1. TiO2(001) (anatase, hydroxylated, terminal OH at 4.7 nm⁻²), Si atom (in Cl5Si2; bonded to 3 Cl and Si) of the adsorbed product of the step O-H* + Si2Cl6 → O-Si(SiCl3)Cl2* + HCl (SiCl3 = trichlorosilyl), at a coverage of 0.78/nm²: HSE06 ΔSCF on r²SCAN+rVV10 geometries (remark: not checked against measurements; the real surface's full reconstruction is left out; the product may have lower forms) Si 2p3/2 core-level shift with respect to Si bound to 3 Cl and another Si in gaseous Si2Cl6 -1.07 eV
2. α-cristobalite SiO2(101) with 4.9 single silanols per nm², Si atom (in C3H9O4Si; bonded to H and 2 O, and to O of the surface) of the adsorbed product of the step O-SiHMe(OEt)* + O3 → O-SiH(OEt)(OOOMe)* (earlier: SiHMe(OEt)2 binds at O-H and loses OEt as EtOH), coverage 0.61 per nm²: PBEsol ΔSCF on r²SCAN+rVV10 geometries (remark: not checked against measurements; the product may have lower forms) core-level Si 2p3/2 binding-energy shift (relative to Si bonded to H, 2 O and C in gaseous SiHMe(OEt)2) 0.95 eV
3. adsorbate-free Rh(111), Si atom (in C4H10NSi; bonded to N, and to 3 Rh of the surface) of reacted SiH3(NEt2) (split into C4H10NSi (on Rh) and 3 × H (on Rh)), at a coverage of 1.01/nm²: RPBE ΔSCF on r²SCAN+rVV10 geometries (remark: not checked against measurements; other products may be lower) core-level Si 2p3/2 binding-energy shift (relative to Si bonded to 3 H and N in gaseous SiH3(NEt2), after adding the adsorbate-free surface's work function) -2.12 eV
4. clean (-111) face of HfO2 in the monoclinic phase, Si atom (in SiH3; bonded to 3 H, and to O of the surface) of reacted SiH3Cl (split into SiH3 (on O) and Cl (on Hf)), at a coverage of 0.76/nm²: HSE06 ΔSCF on r²SCAN+rVV10 geometries (remark: not checked against measurements; other products may be lower) Si 2p3/2 XPS chemical shift vs. the Si atom bonded to 3 H and Cl in the free SiH3Cl molecule -1.43 eV
5. bare W(110), Si atom (in ClSi; bonded to Cl, and to 4 W of the surface) of reacted SiCl2 (split into ClSi (on W) and Cl (on W)), coverage 0.88 per nm²: PBEsol ΔSCF on r²SCAN+rVV10 geometries (remark: not checked against measurements; other products may be lower) EB(Si 2p3/2) + Φ(adsorbate-free surface) − EB(Si 2p3/2 of Si bonded to 2 Cl in gas-phase SiCl2) -4.84 eV
6. adsorbate-free Al(111), Si atom (in C3H9Si; bonded to 3 C, and to Al of the surface) of the adsorbed product of the step SiHMe3 → SiMe3* + H*, at a coverage of 0.91/nm²: r²SCAN ΔSCF on r²SCAN+rVV10 geometries (remark: not checked against measurements; the product may have lower forms) core-level Si 2p3/2 binding-energy shift (relative to Si bonded to H and 3 C in gaseous SiHMe3, after adding the adsorbate-free surface's work function) -2.58 eV, initial-state part of the Si 2p3/2 shift (relative to Si bonded to H and 3 C in gaseous SiHMe3, after adding the adsorbate-free surface's work function) 0.24 eV, final-state (screening) part of the Si 2p3/2 shift (relative to Si bonded to H and 3 C in gaseous SiHMe3, after adding the adsorbate-free surface's work function) -2.82 eV
7. pristine CoSi2(111) terminated by a complete Si–Co–Si triple layer, Si atom (bonded to 3 H, and to Co and Si of the surface) of intact adsorbed SiH3, at a coverage of 0.91/nm²: RPBE ΔSCF on r²SCAN+rVV10 geometries (remark: not checked against measurements) EB(Si 2p3/2) + Φ(adsorbate-free surface) − EB(Si 2p3/2 of Si bonded to 4 H in gas-phase SiH4) -2.10 eV
8. β-Si3N4(0001) with 6.0 NH2 and 6.0 NH per nm², Si atom (in C4H13N2Si; bonded to H and 2 N, and to N of the surface) of the adsorbed product of the step N-SiH2(NHtBu)* + NH2 → N-SiH(NH2)(NHtBu)* + H (earlier: SiH2(NHtBu)2 binds at N-H and loses NHtBu as tBuNH2), coverage 0.67 per nm²: HSE06 ΔSCF on r²SCAN+rVV10 geometries (remark: not checked against measurements; the product may have lower forms) core-level Si 2p3/2 binding-energy shift (relative to Si bonded to 2 H and 2 N in gaseous SiH2(NHtBu)2) -1.17 eV